DFT results

PBEsol gives the (11-20) surface of GdCuGe (P63/mmc) (6.3 Å film) a net magnetic moment of 2.42 μB/atom. LDA gives the (110) surface plane of Al1 Ir1 Li1 Ta1 (F-43m) (19.4 Å thick film) (remark: doubtful: it includes the strain energy of another functional's geometry) a surface energy of 2.61 J/m2. PET-MAD-S 1.6 (machine-learned potential) gives Ge2 Se1 Sn2 Te3 (Cm) a shear modulus (Hill average) of 16.87 GPa, a Young's modulus (Hill average) of 41.53 GPa and a Poisson's ratio (Hill average) of 0.231. r²SCAN+rVV10 gives Br substituting for S (site 3 of 7) in TaW3S7Te (P1) (1 in 14) (remark: doubtful: it includes the strain energy of another functional's geometry) a substitution energy of 0.18 eV. PET-OMAD-S (machine-learned potential) gives Mg5 Zn1 (R32) a formation energy of 0.00 eV/atom. HSE06 gives a neutral vacant Ga site in Ga1 Si2 Ta5 (I4/mcm) (32-atom cell, μ_i = μ_i(pure element)) (remark: doubtful: it includes the strain energy of another functional's geometry) a formation energy of 4.62 eV. mBEEF gives a Hf substitutional on Y (next to 2 Pt, 1 S and 3 Se) in Pt1 S1 Se2 Y4 (P2/m) (1 in every 16 substituted) (remark: doubtful: it includes the strain energy of another functional's geometry) a substitution energy of 1.42 eV. PBEsol gives the (11-20) surface plane of Ag1 Ba2 Si1 (R3m) (6.8 Å thick film) a density of states within about 0.2 eV of the Fermi level of 0.567 states/eV per atom. r²SCAN+D3(BJ)-ATM gives a Te substitutional on Se (next to 3 Cd and 1 Ga) in Ag1 Cd2 Ga1 S2 Se2 (Cm) (1 in every 8 substituted) (remark: doubtful: it includes the strain energy of another functional's geometry) a substitution energy of 0.71 eV. r²SCAN predicts that H6 Lu1 Na1 Ru1 (F-43m) has a lattice constant a of 6.886 Å. PBEsol gives an Er substitutional on Cr in hexagonal CrSi2 (1 in every 9 substituted) a lattice constant a of 4.477 Å, a lattice constant c of 6.343 Å, a mean distance from the doped site to its 10 nearest neighbours of 2.622 Å and a change in volume per atom of 5.442 %. rVV10 predicts that an In substitutional on Hf in Hf1 Te4 Ti1 (P2/m) (1 in every 4 substituted) has a substitution energy of 2.29 eV. HSE12s predicts that Bi1 Ga1 Ge1 S1 (P3m1) has a computed band gap of 0.29 eV. r²SCAN+rVV10 predicts that a Cd substitutional on In (6-fold site) in In2 Mg1 O4 (Imma) (1 in every 8 substituted) has a computed widest gap near the Fermi level of 1.410 eV and a computed gap between filled and empty levels of 0.000 eV. HSEsol gives a thin (10-10)-oriented layer of Mn3 Sn1 (~9 Å thick, outermost Sn replaced by Pb) a computed band gap of 0.00 eV. r²SCAN predicts that a P substitutional on Se (next to 4 Mo) in Mo6 Na1 Se8 (R-3) (1 in every 16 substituted) has a lattice constant a of 9.641 Å, a lattice constant c of 11.72 Å, a mean distance from the doped site to its 4 nearest neighbours of 2.455 Å and a change in volume per atom of -1.685 %. HSE06 predicts that a neutral Ni vacancy in SrNi2V2O8 (R-3) (52-atom cell) has a computed widest gap near the Fermi level of 2.581 eV, a computed gap between filled and empty levels of 0.122 eV, a net spin moment of the cell of 0.000 μB and a largest spin moment on one atom of 1.722 μB. LAK gives a neutral B self-interstitial in Al1 B1 N2 (P-4m2) (32-atom supercell) a computed widest gap near the Fermi level of 2.232 eV and a computed gap between filled and empty levels of 0.000 eV. r²SCAN predicts that a Sb substitutional on Nb (site 2 of 2) in N6 Nb2 Ta1 Zr3 (P3m1) (1 in every 8 substituted) has a lattice constant a of 3.086 Å, a lattice constant c of 16.69 Å, a mean distance from the doped site to its 6 nearest neighbours of 2.413 Å and a change in volume per atom of 1.483 %. HSE06 predicts that Co2 Pd1 Sc3 (P4/mmm) has a density of states within about 0.4 eV of the Fermi level of 0.328 states/eV per atom, a spin polarisation near the Fermi level of 39.80 % and a largest spin moment on one atom of 1.515 μB. r²SCAN+rVV10 gives a neutral vacant Te site in Mo1 Se3 Ta1 Te1 (Pmm2) (24-atom supercell) (remark: doubtful: the cells may differ in a second way, such as a distortion that only some of them made, so their differences needn't come from the stated change) a mean outward shift of the defect site's first shell of neighbours of 0.104 Å and a largest shift of a host atom of 0.185 Å. LDA gives Se3 Te1 Zn4 (Amm2) a computed widest gap near the Fermi level of 0.560 eV and a computed gap between filled and empty levels of 0.560 eV. HSE06 gives the (100) surface plane of O2 Ru1 (C2/m) (6.9 Å thick film) a work function of 5.95 eV. In experiments on O2 Ru1 (P42/mnm), the work function is 4.8 eV. r²SCAN gives the (0001) surface plane of Co1 Ru3 (P63/mmc) (6.2 Å thick film) a density of states within about 0.2 eV of the Fermi level of 1.205 states/eV per atom. HSE06 gives the (11-20) surface plane of C2 S2 Y1 Zr3 (P3m1) (3.4 Å thick film) a computed band gap of 0.00 eV. LDA predicts that a sheet of Mo4Se7S (R3m) (1 layer) has a computed band gap of 1.58 eV. r²SCAN predicts that a neutral vacant Zn site (site 5 of 6) in Cd1 Se7 Zn6 (R3m) (42-atom cell, μ_i = μ_i(pure element)) has a formation energy of 3.79 eV. BEEF-vdW gives a neutral Ni antisite on the Al site (next to 6 Al, 2 Cu, 2 Ni and 4 Pt) in Al6 Cu1 Ni3 Pt2 (Amm2) (24-atom supercell) a density of states within about 0.4 eV of the Fermi level of 0.411 states/eV per atom. SCAN+rVV10 predicts that the (11-20) surface plane of Al1 Au1 Hf1 (P63/mmc) (6.7 Å thick film) has a density of states within about 0.2 eV of the Fermi level of 0.782 states/eV per atom. PET-OMat-S (machine-learned potential) gives the (100) surface plane of Ge1 Ni1 V1 (P21/m) (10.9 Å thick film) a surface energy of 1.62 J/m2. r²SCAN predicts that the (0001) surface of Ag3InGa3 (P63/mmc) (7.1 Å film) has a surface energy of 0.50 J/m2. PBEsol predicts that Cu2 K4 Ra1 Rb5 Sb4 (Cm) (pair arrangement: intermediate) (remark: doubtful: the moment doesn't fit the electron count, so bands are partly filled on this k-mesh) has a net spin moment of the cell of 1.268 μB and a largest spin moment on one atom of 0.070 μB.